| crystal | space group | functional | result |
|---|---|---|---|
| In2PdMg3 | Cmmm | r2SCAN | DOS(EF) 0.29 per eV per atom |
| CmH2Br | R-3m | r²SCAN+rVV10 shifted to the HSE06 gap | direct absorption edge (α = 1 μm⁻¹) 3.11 eV; computed absorption onset relative to the band gap 0.46 eV; direct absorption edge (α = 10 μm⁻¹) 3.85 eV; coefficient of direct absorption for 589 nm light 0.00 per μm; ideal solar conversion efficiency of a 0.5 micron thick PV cell without phonon-assisted absorption 2.9 % |
| AlV2Ta | P4/mmm | r2SCAN | average interband ε₂ between 800 and 2500 nm 27 |
| GaIrCl6 | C2 | r²SCAN+rVV10 shifted to the HSE06 gap | refractive index n for 589 nm light polarised normal to (001) 2.00; refractive index na at 589 nm 2.13; real part of the refractive index for E ∥ b at 589 nm 2.13 |
| C10H14MnN4O8 | P-1 | r²SCAN+rVV10 | electron effective mass in a direction tilted 16 degrees from the perpendicular to the ab plane 1.7 m0; electron effective mass m* along a direction tilted 20° from the reciprocal axis a* 4.4 m0; electron effective mass me* along the b direction 7.0 m0 |
| vacancy-ordered double perovskite SnK2Cl6 | Fm-3m | r²SCAN + SOC | r2SCAN gap with SOC 2.87 eV |
| CoK2CsO2 | I4/mmm | r2SCAN | magnetic moment per atom 0.00 Bohr magnetons per atom |
| Sn4Pt3NiLa2 | P-4m2 | r2SCAN | average atomic basin volume of lanthanum from Bader analysis 22.9 Å3; average atomic basin volume of nickel from Bader analysis 17.0 Å3; average atomic basin volume of platinum from Bader analysis 26.0 Å3; average atomic basin volume of tin from Bader analysis 20.5 Å3 |